{"formula": "Ta10MoW", "sg": "C2/m", "case": "+0.75% biaxial strain in the (001) plane", "xc": "EAM (force field)", "energy difference ΔE with respect to the unstrained lattice [meV/atom]": 1.966, "average in-plane stress (σ_xx + σ_yy)/2 (tensile > 0) [GPa]": 2.377}
{"formula": "rhombohedral ordered Ga₀.₈Al₀.₂P₀.₂As₀.₈", "sg": "No. 160", "case": "-0.75% (0001) biaxial strain", "xc": "DFT (r2SCAN)", "energy difference ΔE with respect to the unstrained lattice [meV/atom]": 1.413, "average in-plane stress (σ_xx + σ_yy)/2 (tensile > 0) [GPa]": -1.373}
{"formula": "monoclinic InGa₃As₃N", "sg": "No. 6", "case": "+1.2% strain applied along the [001] axis", "xc": "PET-MAD-S 1.6 (machine-learned potential)", "energy difference ΔE with respect to the unstrained lattice [meV/atom]": 1.057, "σ (uniaxial, tension positive) [GPa]": 1.370}
{"formula": "tetragonal ordered Sr₀.₅Ca₀.₅HfN₂", "sg": "No. 99", "case": "+1.6% (001) biaxial strain", "xc": "r²SCAN+D3(BJ)", "energy difference ΔE with respect to the unstrained lattice [meV/atom]": 5.555, "average in-plane stress (σ_xx + σ_yy)/2 (tensile > 0) [GPa]": 3.438}
{"formula": "rhombohedral ordered In₀.₂Ga₀.₆Al₀.₂Sb", "sg": "No. 160", "case": "-2% (0001) biaxial strain", "xc": "DFT (r2SCAN)", "energy difference ΔE with respect to the unstrained lattice [meV/atom]": 9.026, "average in-plane stress (σ_xx + σ_yy)/2 (tensile > 0) [GPa]": -2.476}
{"formula": "spinel ZnGa₂O₄", "sg": "No. 227", "case": "+3% strain along [110], no Poisson relaxation", "xc": "BEEF-vdW", "energy difference ΔE with respect to the unstrained lattice [meV/atom]": 7.924, "σ (uniaxial, tension positive) [GPa]": 7.921}
{"formula": "tetragonal ordered Ga₀.₅Al₀.₅P", "sg": "No. 115", "case": "+0.5% (001) biaxial strain", "xc": "PET-OMAD-S (machine-learned potential)", "energy difference ΔE with respect to the unstrained lattice [meV/atom]": 0.371, "average in-plane stress (σ_xx + σ_yy)/2 (tensile > 0) [GPa]": 0.585}
{"formula": "trigonal Zn₆S₃Se₂Te", "sg": "No. 156", "case": "(0001) biaxial strain, ε_∥ = +1.5%, ε_⊥ = 0", "xc": "DFT (r2SCAN)", "energy difference ΔE with respect to the unstrained lattice [meV/atom]": 4.738, "average in-plane stress (σ_xx + σ_yy)/2 (tensile > 0) [GPa]": 2.215}